Calculated properties

According to r2SCAN meta-GGA, Ga$_7$P$_3$As$_2$Sb$_2$ (R3m) (+3.6% shear deformation between [11-20] and [0001]) has an elastic strain energy of 3.736 meV atom⁻¹ and a shear stress σ$_s$ of 1.428 GPa.
At the r2SCAN meta-GGA level, Cd$_3$BeTe$_4$ (R3m) shows a ρ$_{calc}$ of 5.545 g/cc, an average nearest-neighbor distance ⟨d$_{NN}$⟩ of 2.692 Å, a length of lattice vector a of 4.473 Å, a cell length c of 44.42 Å and a mean distance between the beryllium site and the 4 closest atoms of 2.610 Å.
According to MACE-MPA-0 (machine-learned potential), MoVW$_2$ (Fm-3m) (lattice parameters set to Nb$_2$VMo values) has a lowest ω$_{opt}$(Γ) (< 0 if imaginary) of 140.1 cm⁻¹.
According to RPA@r²SCAN, LiBiF6 (P312) (remark: doubtful: it includes the strain energy of another functional's geometry) has a formation energy from the elements of -2.2 eV atom⁻¹.